Relaxed structures from a DFT study of interstitial Cu at the Ga core of the perfect 60° dislocation in GaAs (F-43m)

They can include metastable forms and reference structures, such as a clean host or a free molecule. Learned potentials proposed many of the starting structures, and made any amorphous part.

The defect in the perfect supercell (As288CuGa288, net moment 1 μB), relaxed in r2SCAN:
577
Lattice="20.8284 -19.6372 0 20.8284 19.6372 0 0 0 16.0337" pbc="T T T"
As 20.835 -17.171 0
Ga 23.149 -16.357 0.001
As 16.201 -13.905 0
As 23.145 -13.904 0
Ga 18.515 -13.088 0
Ga 25.458 -13.089 0
As 11.571 -10.634 0
As 18.514 -10.634 0
As 25.456 -10.635 0
Ga 13.885 -9.816 0
Ga 20.828 -9.817 0
Ga 27.769 -9.82 0.001
As 13.886 -7.362 0
As 20.827 -7.363 0
As 27.763 -7.365 -0.001
Ga 9.258 -6.544 0
Ga 16.199 -6.544 0
Ga 23.14 -6.544 0
Ga 30.072 -6.546 0.002
As 9.259 -4.09 0
As 16.199 -4.09 0
As 23.138 -4.09 -0.001
As 37.085 -4.067 0.002
Ga 4.632 -3.272 0.001
Ga 11.572 -3.272 0.001
Ga 18.513 -3.273 0.001
As 4.629 -0.818 0
As 11.572 -0.818 0
As 18.514 -0.819 0
As 39.353 -0.793 -0.001
Ga 0.014 0.016 0.002
Ga 6.943 -0.002 0.001
Ga 13.886 -0.001 0
Ga 20.827 0.001 -0.001
Ga 34.712 0.017 0.001
As 6.94 2.452 0
As 13.886 2.454 0
As 20.828 2.455 -0.001
As 34.715 2.467 -0.001
Ga 9.253 3.267 0.001
Ga 16.2 3.269 0
Ga 23.142 3.274 -0.001
Ga 37.031 3.28 0.001
As 9.25 5.72 0
As 16.2 5.725 0.002
As 23.143 5.728 0
As 30.085 5.733 -0.001
Ga 11.563 6.53 0.002
Ga 18.514 6.542 0.001
Ga 25.457 6.548 0
Ga 32.399 6.55 0
As 11.553 8.985 0
As 18.518 8.998 0
As 25.458 9.002 0
Ga 13.884 9.723 0.002
Ga 20.833 9.816 0
Ga 27.772 9.821 0
As 13.883 12.218 0.001
As 20.833 12.272 0
As 27.772 12.275 0
Ga 16.225 13.075 0.006
Ga 23.148 13.093 0.001
As 23.146 15.547 0.002
Ga 18.608 16.401 0.003
Ga 19.675 -16.358 2.006
As 19.672 -13.905 2.005
As 26.613 -13.91 2.005
Ga 15.043 -13.088 2.005
Ga 21.987 -13.088 2.005
As 15.043 -10.634 2.004
As 21.985 -10.635 2.004
As 28.925 -10.64 2.004
Ga 10.414 -9.816 2.004
Ga 17.357 -9.816 2.004
Ga 24.298 -9.817 2.005
As 10.415 -7.362 2.004
As 17.356 -7.362 2.004
As 24.297 -7.363 2.004
As 31.228 -7.368 2.003
Ga 33.542 -6.57 2.028
Ga 12.729 -6.544 2.004
Ga 19.67 -6.545 2.004
Ga 26.608 -6.544 2.005
As 5.788 -4.089 2.005
As 12.728 -4.09 2.004
As 19.669 -4.091 2.004
As 26.607 -4.089 2.003
As 33.541 -4.08 2.03
Ga 8.102 -3.272 2.005
Ga 15.042 -3.272 2.004
Ga 21.982 -3.272 2.004
Ga 28.916 -3.266 2.003
Ga 35.888 -3.248 2.028
As 1.162 -0.815 2.006
As 8.101 -0.818 2.004
As 15.042 -0.818 2.004
As 21.984 -0.817 2.003
As 28.923 -0.813 2.002
As 35.872 -0.8 2.002
Ga 3.476 0.003 2.006
Ga 10.415 -0.001 2.005
Ga 17.356 -0.001 2.005
Ga 24.297 0.002 2.003
Ga 31.233 0.012 2.003
Ga 38.193 0.01 2.009
As 3.474 2.457 2.005
As 10.414 2.453 2.005
As 17.357 2.453 2.005
As 24.299 2.456 2.003
As 31.24 2.463 2.003
As 38.188 2.461 2.004
Ga 5.787 3.273 2.005
Ga 12.728 3.269 2.005
Ga 19.67 3.272 2.004
Ga 26.612 3.276 2.003
Ga 33.555 3.279 2.005
As 12.728 5.724 2.006
As 19.672 5.727 2.005
As 26.614 5.73 2.004
As 33.556 5.731 2.004
Ga 8.098 6.542 2.006
Ga 15.046 6.53 2.013
Ga 21.986 6.546 2.004
Ga 28.927 6.55 2.004
As 15.053 8.985 2.019
As 21.988 9.001 2.005
As 28.928 9.003 2.004
Ga 10.408 9.812 2.009
Ga 17.364 9.812 2.005
Ga 24.302 9.82 2.005
As 17.363 12.271 2.018
As 24.302 12.274 2.005
Ga 19.682 13.088 2.005
Ga 26.616 13.095 2.005
As 19.692 15.543 2.02
Ga 22.004 16.369 2.013
As 20.83 -17.179 4.009
Ga 23.145 -16.362 4.009
As 16.201 -13.905 4.008
As 23.142 -13.908 4.009
Ga 18.515 -13.087 4.009
Ga 25.456 -13.091 4.009
As 11.572 -10.634 4.008
As 18.514 -10.634 4.008
As 25.454 -10.637 4.008
Ga 13.885 -9.816 4.009
Ga 20.828 -9.816 4.009
Ga 27.768 -9.82 4.009
As 13.885 -7.362 4.008
As 20.827 -7.363 4.008
As 27.766 -7.365 4.008
Ga 9.258 -6.544 4.009
Ga 16.199 -6.544 4.008
Ga 23.139 -6.544 4.009
Ga 30.078 -6.549 4.014
As 9.258 -4.09 4.009
As 16.199 -4.09 4.008
As 23.139 -4.09 4.008
As 30.066 -4.094 4.008
As 37.037 -4.095 4.018
Ga 4.638 -3.27 4.013
Ga 11.572 -3.273 4.009
Ga 18.512 -3.272 4.008
Ga 25.451 -3.27 4.009
As 4.632 -0.816 4.01
As 11.571 -0.819 4.009
As 18.513 -0.818 4.008
As 25.454 -0.816 4.007
As 32.397 -0.797 4.007
As 39.347 -0.814 4.011
Ga 0.006 0.005 4.011
Ga 6.946 0.001 4.009
Ga 13.885 -0.001 4.009
Ga 20.826 0.001 4.008
Ga 27.766 0.005 4.009
Ga 34.716 0.01 4.014
As 6.944 2.456 4.009
As 13.886 2.453 4.009
As 20.828 2.455 4.008
As 27.769 2.458 4.007
As 34.715 2.461 4.008
Ga 9.258 3.272 4.01
Ga 16.201 3.265 4.012
Ga 23.141 3.275 4.008
Ga 30.082 3.279 4.008
Ga 37.03 3.279 4.009
As 9.257 5.727 4.01
As 16.204 5.719 4.016
As 23.142 5.729 4.008
As 30.084 5.732 4.008
Ga 11.571 6.541 4.01
Ga 18.516 6.543 4.01
Ga 25.456 6.548 4.008
Ga 32.398 6.55 4.009
As 11.57 8.998 4.011
As 18.517 8.998 4.01
As 25.458 9.002 4.008
Ga 13.884 9.811 4.014
Ga 20.832 9.818 4.01
Ga 27.771 9.822 4.008
As 13.893 12.268 4.019
As 20.833 12.273 4.011
As 27.772 12.276 4.008
Ga 16.204 13.089 4.019
Ga 23.148 13.093 4.01
As 23.154 15.547 4.015
Ga 18.522 16.371 4.015
Ga 32.362 -3.244 4.063
Ga 19.673 -16.36 6.014
As 19.671 -13.907 6.013
As 26.614 -13.909 6.013
Ga 15.042 -13.088 6.013
Ga 21.986 -13.089 6.013
As 15.042 -10.634 6.013
As 21.984 -10.635 6.013
As 28.926 -10.637 6.013
Ga 10.414 -9.816 6.013
Ga 17.356 -9.816 6.013
Ga 24.298 -9.818 6.013
As 10.415 -7.363 6.013
As 17.356 -7.363 6.012
As 24.297 -7.363 6.012
As 31.24 -7.365 6.015
Ga 12.728 -6.544 6.013
Ga 19.669 -6.545 6.013
Ga 26.61 -6.545 6.013
Ga 33.552 -6.55 6.019
As 5.792 -4.09 6.016
As 12.729 -4.09 6.013
As 19.668 -4.091 6.011
As 26.606 -4.09 6.013
As 33.563 -4.094 6.021
Ga 8.104 -3.272 6.015
Ga 15.043 -3.273 6.013
Ga 21.98 -3.271 6.011
Ga 28.916 -3.269 6.016
Ga 35.874 -3.265 6.018
As 1.161 -0.816 6.014
As 8.102 -0.818 6.013
As 15.043 -0.819 6.013
As 21.983 -0.817 6.011
As 28.925 -0.815 6.011
As 35.873 -0.814 6.015
Ga 3.475 0.003 6.014
Ga 10.415 0 6.014
Ga 17.357 -0.003 6.014
Ga 24.296 0.003 6.011
Ga 31.236 0.012 6.016
Ga 38.189 0.006 6.015
As 3.473 2.457 6.013
As 10.415 2.454 6.013
As 17.359 2.451 6.015
As 24.298 2.457 6.011
As 31.24 2.463 6.013
As 38.187 2.459 6.013
Ga 5.787 3.274 6.013
Ga 12.729 3.27 6.013
Ga 19.671 3.272 6.013
Ga 26.611 3.276 6.011
Ga 33.555 3.278 6.013
As 12.729 5.725 6.014
As 19.673 5.727 6.014
As 26.613 5.73 6.012
As 33.557 5.731 6.012
Ga 8.099 6.545 6.014
Ga 15.043 6.541 6.016
Ga 21.986 6.546 6.014
Ga 28.926 6.552 6.011
As 15.045 8.996 6.015
As 21.988 9 6.013
As 28.928 9.005 6.011
Ga 10.411 9.816 6.015
Ga 17.358 9.815 6.014
Ga 24.302 9.82 6.013
As 17.363 12.271 6.018
As 24.302 12.274 6.014
Ga 19.676 13.094 6.015
Ga 26.617 13.093 6.013
As 19.678 15.548 6.015
Ga 21.992 16.368 6.016
As 20.83 -17.179 8.017
Ga 23.145 -16.362 8.018
As 16.199 -13.906 8.017
As 23.143 -13.908 8.017
Ga 18.514 -13.088 8.017
Ga 25.457 -13.09 8.017
As 11.571 -10.634 8.017
As 18.513 -10.635 8.017
As 25.455 -10.636 8.017
Ga 13.885 -9.816 8.017
Ga 20.827 -9.817 8.017
Ga 27.768 -9.819 8.017
As 13.886 -7.362 8.017
As 20.826 -7.363 8.017
As 27.768 -7.364 8.017
Ga 9.259 -6.544 8.017
Ga 16.199 -6.544 8.017
Ga 23.139 -6.545 8.017
Ga 30.079 -6.544 8.017
As 9.261 -4.091 8.017
As 16.199 -4.09 8.016
As 23.134 -4.09 8.015
As 30.081 -4.089 8.015
As 37.033 -4.09 8.017
Ga 4.633 -3.271 8.018
Ga 11.574 -3.272 8.018
Ga 18.513 -3.274 8.017
Ga 25.444 -3.27 8.015
Ga 32.392 -3.267 8.014
As 4.631 -0.817 8.017
As 11.572 -0.818 8.017
As 18.515 -0.82 8.017
As 25.453 -0.816 8.014
As 32.397 -0.813 8.014
As 39.346 -0.815 8.017
Ga 0.004 0.005 8.018
Ga 6.945 0.001 8.018
Ga 13.886 -0.001 8.017
Ga 20.827 0.001 8.016
Ga 27.765 0.005 8.014
Ga 34.711 0.006 8.017
As 6.944 2.455 8.017
As 13.887 2.453 8.017
As 20.828 2.455 8.016
As 27.768 2.459 8.014
As 34.714 2.459 8.016
Ga 9.258 3.272 8.018
Ga 16.2 3.27 8.017
Ga 23.141 3.274 8.017
Ga 30.079 3.285 8.014
Ga 37.029 3.278 8.017
As 9.257 5.727 8.017
As 16.201 5.725 8.019
As 23.143 5.728 8.017
As 30.083 5.737 8.015
Ga 11.57 6.543 8.018
Ga 18.515 6.544 8.018
Ga 25.457 6.547 8.017
Ga 32.399 6.55 8.017
As 11.571 8.998 8.017
As 18.516 8.999 8.018
As 25.459 9.001 8.017
Ga 13.885 9.814 8.018
Ga 20.83 9.819 8.017
Ga 27.772 9.821 8.017
As 13.888 12.271 8.018
As 20.832 12.274 8.018
As 27.773 12.275 8.017
Ga 16.2 13.093 8.018
Ga 23.146 13.093 8.018
As 23.147 15.547 8.018
Ga 18.52 16.368 8.018
Ga 19.672 -16.36 10.021
As 19.671 -13.907 10.021
As 26.614 -13.909 10.021
Ga 15.042 -13.087 10.021
Ga 21.985 -13.089 10.021
As 15.043 -10.633 10.021
As 21.984 -10.636 10.021
As 28.926 -10.638 10.021
Ga 10.415 -9.816 10.021
Ga 17.357 -9.816 10.021
Ga 24.297 -9.818 10.021
As 10.415 -7.362 10.021
As 17.356 -7.362 10.021
As 24.296 -7.364 10.02
As 31.24 -7.366 10.019
Ga 12.729 -6.544 10.021
Ga 19.67 -6.545 10.022
Ga 26.608 -6.545 10.02
Ga 33.551 -6.547 10.017
As 5.791 -4.089 10.02
As 12.73 -4.091 10.022
As 19.669 -4.091 10.021
As 26.601 -4.091 10.016
As 33.561 -4.093 10.006
Ga 8.104 -3.272 10.021
Ga 15.043 -3.273 10.021
Ga 21.981 -3.271 10.021
Ga 28.909 -3.268 10.011
Ga 35.873 -3.266 10.017
As 1.16 -0.816 10.021
As 8.102 -0.818 10.021
As 15.043 -0.819 10.021
As 21.984 -0.817 10.02
As 28.923 -0.814 10.017
As 35.873 -0.814 10.018
Ga 3.475 0.002 10.022
Ga 10.416 0 10.021
Ga 17.357 -0.002 10.021
Ga 24.296 0.003 10.02
Ga 31.232 0.018 10.01
Ga 38.188 0.007 10.019
As 3.473 2.456 10.021
As 10.415 2.454 10.021
As 17.358 2.451 10.019
As 24.299 2.457 10.02
As 31.239 2.468 10.015
As 38.186 2.459 10.021
Ga 5.787 3.274 10.021
Ga 12.729 3.271 10.021
Ga 19.671 3.272 10.021
Ga 26.611 3.276 10.02
Ga 33.555 3.279 10.019
As 12.729 5.726 10.021
As 19.672 5.727 10.021
As 26.614 5.73 10.021
As 33.557 5.732 10.021
Ga 8.099 6.545 10.021
Ga 15.043 6.542 10.022
Ga 21.986 6.546 10.021
Ga 28.927 6.551 10.021
As 15.044 8.998 10.021
As 21.987 9.001 10.02
As 28.929 9.004 10.021
Ga 10.411 9.815 10.019
Ga 17.358 9.816 10.021
Ga 24.302 9.819 10.021
As 17.361 12.273 10.019
As 24.303 12.274 10.021
Ga 19.675 13.093 10.022
Ga 26.617 13.094 10.021
As 19.676 15.548 10.021
Ga 21.991 16.367 10.022
As 20.829 -17.18 12.025
Ga 23.144 -16.362 12.025
As 16.201 -13.905 12.024
As 23.142 -13.908 12.025
Ga 18.515 -13.087 12.025
Ga 25.456 -13.091 12.025
As 11.572 -10.634 12.025
As 18.514 -10.634 12.025
As 25.454 -10.637 12.024
Ga 13.886 -9.816 12.025
Ga 20.828 -9.817 12.026
Ga 27.767 -9.82 12.025
As 13.886 -7.362 12.025
As 20.827 -7.363 12.025
As 27.766 -7.364 12.024
Ga 9.258 -6.544 12.026
Ga 16.2 -6.544 12.025
Ga 23.139 -6.544 12.024
Ga 30.078 -6.548 12.019
As 9.258 -4.09 12.026
As 16.199 -4.09 12.025
As 23.138 -4.09 12.024
As 30.061 -4.093 12.015
As 37.032 -4.092 12.02
Ga 4.637 -3.271 12.024
Ga 11.572 -3.272 12.026
Ga 18.512 -3.272 12.026
Ga 25.45 -3.27 12.023
Ga 32.35 -3.236 11.952
As 4.631 -0.817 12.025
As 11.572 -0.818 12.026
As 18.513 -0.818 12.025
As 25.454 -0.816 12.023
As 32.394 -0.793 12.014
As 39.345 -0.814 12.023
Ga 0.005 0.004 12.026
Ga 6.945 0.001 12.025
Ga 13.885 -0.001 12.025
Ga 20.827 0.001 12.025
Ga 27.765 0.005 12.021
Ga 34.715 0.01 12.018
As 6.944 2.455 12.025
As 13.886 2.453 12.025
As 20.828 2.455 12.025
As 27.77 2.458 12.023
As 34.714 2.462 12.024
Ga 9.258 3.272 12.025
Ga 16.201 3.267 12.024
Ga 23.141 3.274 12.024
Ga 30.082 3.28 12.023
Ga 37.029 3.28 12.024
As 9.257 5.727 12.025
As 16.202 5.722 12.024
As 23.143 5.729 12.025
As 30.085 5.732 12.024
Ga 11.571 6.542 12.025
Ga 18.515 6.544 12.026
Ga 25.457 6.548 12.025
Ga 32.399 6.55 12.025
As 11.57 8.998 12.023
As 18.517 8.999 12.024
As 25.458 9.002 12.025
Ga 13.883 9.813 12.022
Ga 20.831 9.819 12.025
Ga 27.772 9.822 12.025
As 13.892 12.272 12.019
As 20.832 12.274 12.025
As 27.772 12.275 12.025
Ga 16.204 13.091 12.021
Ga 23.147 13.093 12.026
As 23.152 15.547 12.023
Ga 18.519 16.372 12.022
Ga 19.675 -16.359 14.029
As 19.672 -13.906 14.029
As 26.613 -13.909 14.029
Ga 15.043 -13.087 14.029
Ga 21.986 -13.089 14.03
As 15.043 -10.634 14.029
As 21.985 -10.636 14.03
As 28.925 -10.637 14.029
Ga 10.414 -9.816 14.03
Ga 17.357 -9.816 14.029
Ga 24.298 -9.818 14.029
As 10.415 -7.362 14.03
As 17.356 -7.362 14.029
As 24.296 -7.364 14.028
As 31.228 -7.365 14.033
Ga 33.539 -6.56 14.008
Ga 12.729 -6.544 14.03
Ga 19.67 -6.544 14.03
Ga 26.608 -6.544 14.027
As 5.789 -4.09 14.03
As 12.729 -4.09 14.03
As 19.669 -4.09 14.029
As 26.607 -4.09 14.027
As 33.526 -4.066 13.985
Ga 8.102 -3.272 14.03
Ga 15.042 -3.272 14.03
Ga 21.981 -3.272 14.029
Ga 28.916 -3.266 14.025
Ga 35.882 -3.248 14.01
As 1.161 -0.815 14.03
As 8.101 -0.818 14.03
As 15.043 -0.818 14.029
As 21.984 -0.817 14.029
As 28.923 -0.814 14.026
As 35.869 -0.801 14.031
Ga 3.476 0.003 14.03
Ga 10.415 -0.001 14.03
Ga 17.357 -0.001 14.03
Ga 24.296 0.003 14.028
Ga 31.233 0.011 14.025
Ga 38.19 0.01 14.024
As 3.473 2.457 14.03
As 10.414 2.453 14.03
As 17.358 2.453 14.029
As 24.298 2.457 14.028
As 31.241 2.462 14.027
As 38.187 2.461 14.029
Ga 5.787 3.274 14.029
Ga 12.728 3.269 14.029
Ga 19.671 3.272 14.029
Ga 26.611 3.276 14.028
Ga 33.554 3.28 14.027
As 12.727 5.725 14.03
As 19.672 5.728 14.029
As 26.614 5.73 14.029
As 33.557 5.733 14.029
Ga 8.098 6.544 14.029
Ga 15.044 6.532 14.028
Ga 21.987 6.546 14.03
Ga 28.927 6.55 14.028
As 15.052 8.986 14.016
As 21.988 9 14.028
As 28.928 9.004 14.029
Ga 10.41 9.813 14.025
Ga 17.363 9.814 14.03
Ga 24.302 9.82 14.03
As 17.361 12.273 14.023
As 24.302 12.274 14.03
Ga 19.679 13.091 14.031
Ga 26.617 13.094 14.03
As 19.689 15.545 14.016
Ga 22.002 16.369 14.027
Cu 34.733 -4.917 16.003
As 30.07 -4.093 16.03
Ga 25.45 -3.27 16.032
Ga 32.367 -3.247 16.031
As 25.453 -0.816 16.032
As 32.399 -0.8 16.03
Ga 27.765 0.005 16.032
As 27.769 2.458 16.032
Ga 30.082 3.28 16.031
